DFT results

According to r2SCAN, an isolated O solute atom in Sc2HfN3 (space group P-3m1, #164) has a heat of solution of oxygen on the nitrogen sublattice of -6.22 eV, an E_sol(O_N) at the solubility limit of -0.13 eV and an O_N defect relaxation volume ΔV_rel of -1.0 Å3.
According to r2SCAN, the (111) facet of dibarium ferrite (Ba2Fe2O5) (space group P4/mmm, #123) (remark: may be polar) has a surface energy per unit area of 0.82 J m⁻².
At the DD-RSH-CAM with spin-orbit coupling level, HgBeF4 (space group I41/amd, #141) shows a calculated E_g^dir − E_g (DD-RSH-CAM) of 0.03 eV.
According to r²SCAN+U+rVV10, Sr4CuO2(O2)3 (space group Cc) has a volumetric mass density of 4.93 g/cc and a decomposition energy ΔE_d (compound minus competing phases) of 37 meV per atom.
At the r²SCAN+U level, Ba3Fe2Ta6O21 (space group C2/c) shows a cell volume per atom of 13.5 A^3/atom.
At the r²SCAN+U+rVV10 level, nickel hexafluorosilicate (NiSiF6) (space group R-3, #148) (remark: the magnetic order is undecided) shows a largest local moment of 1.78 μB, a net magnetization of 0.28 T and an energy change from FM to the most stable non-FM ordering of 0.0 meV per magnetic atom.
At the r2SCAN level, Pd5Cu2In (space group P4/mmm, #123) shows a magnetic moment per atom of 0.00 μB per atom.
According to r²SCAN+rVV10, Pt14Te13 (space group R3, #146) has a cell volume per atom of 23.5 A^3/atom.
According to r2SCAN, MoO(SO4) (space group P4/n, #85) has a volumetric mass density of 4.34 g/cc, a decomposition energy ΔE_d (compound minus competing phases) of 57 meV per atom and an atomisation energy per atom of 4.88 eV per atom.
According to PBEsol, YNb27V26C54 (space group P-3m1) has a magnetic moment per atom of 0.00 μB per atom.
At the r2SCAN level, the (110) facet of Li2Mg11Cd4Ge2Te18 (space group C222, #21) shows a surface energy per unit area of 0.27 J m⁻².
At the r²SCAN+rVV10 level, cesium tetrabromothallate(III) (CsTlBr4) (space group P21/c, #14) shows a ΔE_f of -1.12 eV per atom.
According to r2SCAN, TmCuO2 (space group R-3m, #166) has an incompressibility of 139 GPa.
According to r²SCAN+rVV10, AlNbSe2I5 (space group C2/m, #12) has a shear modulus G of 9 GPa and an E of 21 GPa.
According to r²SCAN+rVV10, Ag2CdGeSe4 (space group Pc, #7) has a magnetic moment per atom of 0.00 μB per atom.
At the r2SCAN level, Fe6SiSb3 (space group P63/m, #176) shows a cell volume per atom of 17.0 A^3/atom.
At the r2SCAN level, VW8O25 (space group P-1) shows a volumetric mass density of 6.86 g/cc, an atomisation energy per atom of 6.43 eV per atom and a Fermi-level density of states of 0.131 per eV per atom.
At the r2SCAN level, MgMo2Si2 (space group P4/mbm, #127) (slab: large) (remark: +1.58 eV on another face) shows a C adsorption energy (r2SCAN) of 1.25 eV.
According to r2SCAN, the (111) facet of Zn3Ge2Se4S3 (space group C2221, #20) (remark: may be polar) has a surface energy per unit area of 0.51 J m⁻².
According to r2SCAN, Y3Ir (space group Pnma, #62) has a magnetic moment per atom of 0.00 μB per atom.
According to r2SCAN, Ca5Ge2Po2 (space group Cmce, #64) has a shear modulus G of 29 GPa and an E of 70 GPa.
According to r2SCAN, Mn3Ga (space group I4/mmm, #139) has a mean energy for a set of vacant lattice sites of 1.26 eV.
At the r2SCAN level, the (10-17) facet of Hf2W3Re (space group R-3m, #166) shows a vacuum work function of 3.90 eV.
According to the study of adsorption in HSE06+D4 (starting from r²SCAN's structures), the (100) surface of Al8SnO14 (space group C2/m) has a ΔE_ads(H2O) at the HSE06-D4 level of -0.82 eV, a ΔE_ads(NH3) at the HSE06-D4 level of -1.12 eV and a ΔE_ad(H2O) − ΔE_ad(NH3) from D4-corrected HSE06 of 0.29 eV.
At the RPBE level, the (101) facet of AgCo2O4 (space group P2/m, #10) shows an oxygen adsorption energy calculated with the RPBE functional of 2.51 eV, a chlorine adsorption energy calculated with the RPBE functional of 0.35 eV and an oxygen adsorption energy minus chlorine adsorption energy calculated with the RPBE functional of 2.16 eV.
According to r2SCAN, Li15Al16O32 (space group R-3m, #166) has a decomposition energy ΔE_d (compound minus competing phases) of 30 meV per atom and a Fermi-level density of states of 0.20 per eV per atom.
According to r2SCAN, Ti10Nb2Mo4N15 (space group I4/mmm, #139) has an incompressibility of 312 GPa.
At the r²SCAN0 level, Mg7CdWO4(SO4)7 (space group Cm, #8) shows a cell volume per atom of 11.4 A^3/atom.
According to HSE06+D3, lithium borocarbide (LiBC) (space group P63/mmc, #194) has a calculated minimum direct energy gap of 1.98 eV and a volumetric mass density of 2.28 g/cc.
According to r2SCAN, the (110) facet of Ag5Cu2I8 (space group P-42m, #111) has a surface energy per unit area of 0.13 J m⁻².
At the r2SCAN level, double perovskite LiSr2OsO6 shows a calculated band-gap energy of 0.00 eV.
According to r2SCAN, KCo26Ni (space group P-3, #147) has a magnetic moment per atom of 1.73 μB per atom.